Calculated properties

formula & symmetry & theory & computed energy band gap [eV] \\
\hline
triclinic Ge2ZnO2BrCl & P-1 & LDA & 2.27 \\
monoclinic Cu2HgGeS3Se & Cm & HSE06 & 0.98 \\